Calculated properties

Compound	Space group	Case	Theory	Remark	Result
tetragonal intermetallic Ti$_4$VGa$_3$	I4/mcm	(101) slab, 11.0 Å thick layer	PET-OMat-S (machine-learned potential)	-	E$_{surf}$ 1.80 J/m2
rhombohedral InAl$_3$P$_2$Sb$_2$	R3m	-	DFT (r2SCAN)	-	harmonic average of the effective mass of holes over crystal directions 0.250 m0
monoclinic nickel aluminum phosphide Ni$_2$AlP	P2$_1$/c	-	PBEsol+DMFT	-	highest long-lived on-site d-electron moment in the paramagnetic (PM) phase 0.016 μB; largest instantaneous d-shell magnetic moment 0.990 μB; quasiparticle mass enhancement 1/Z 1.144
monoclinic intermetallic Ag$_9$Cu	C2/m	(100) slab, 9.9 Å thick layer	DFT (r2SCAN)	-	E$_{surf}$ 1.01 J/m2
tetragonal intermetallic Ti$_4$Nb$_4$Zn	I4/mmm	(100) slab, 14.0 Å thick layer	DFT-LDA	-	N(E) within ~0.2 eV of E$_F$ 1.296 states/eV per atom
WGe2	I4/mmm	(101) surface, 6.1 Å film	r²SCAN+SOC	-	E$_{vac}$ − E$_F$ 4.90 eV
Y2MnS4	Cmc21	N substituting for S (site 4 of 4), 1 in 16	PBEsol+DMFT	not the ground state	highest long-lived on-site d-electron moment in the paramagnetic (PM) phase 4.758 μB; largest instantaneous d-shell magnetic moment 4.784 μB
trigonal rubidium silver cobalt chloride Rb$_2$AgCoCl$_6$	P$\bar{3}$m1	(10$\bar{1}$0) slab, 5.9 Å thick layer	hybrid DFT (HSE06)	-	IP 5.93 eV
CoNiCu	P4/nmm	(100) surface, 4.9 Å film	DFT (PBEsol)	-	E$_{surf}$ 2.53 J/m2
triclinic lutetium scandium iridium oxide LuSc$_5$IrO$_{12}$	P1	-	DFT (PBEsol)	-	calculated band gap E$_g$ 0.25 eV
triclinic silver gold mercury oxide Ag$_3$AuHg$_2$O$_8$	P$\bar{1}$	-	hybrid DFT (HSE06)	-	calculated band gap E$_g$ 1.85 eV
rhombohedral intermetallic Ca$_4$AuAg$_2$	R$\bar{3}$m	neutral carbon interstitial ($\mathrm{C_{i}}$), relative to the pure elements, supercell of 28 atoms	hybrid DFT (HSE06)	doubtful: it includes the strain energy of another functional's geometry	E$_f$ 2.24 eV
tetragonal intermetallic Cr$_3$Pd$_2$	I4/mmm	-	r²SCAN+SOC	-	N(E) within ~0.2 eV of E$_F$ 0.937 states/eV per atom
hexagonal intermetallic Ba$_4$CaInAl$_5$	P$\bar{6}$m2	-	hybrid DFT (HSE06)	-	N(E) within ~0.4 eV of E$_F$ 0.483 states/eV per atom
orthorhombic lanthanum palladium gold antimonide La$_2$Pd$_3$AuSb$_4$	C222	-	DFT (r2SCAN)	-	lattice constant a 6.679 Å; unit cell dimension b 20.14 Å; unit-cell parameter c 10.46 Å
orthorhombic intermetallic Yb$_5$Cu$_2$Cd	Fmmm	ytterbium-site tantalum ($\mathrm{Ta_{Yb}}$) (3-fold site), 1 in every 20 substituted	AM05	doubtful: it includes the strain energy of another functional's geometry	ΔE$_{sub}$ 2.89 eV